Simulation summary

- beryllium lithium bromide BeLi2Br4 (No. 121): r²SCAN electron effective mass m* 0.39 m0
- Pb2MgSnSe4 (P2/m): MACE-MPA-0 (machine-learned potential) B0 49 GPa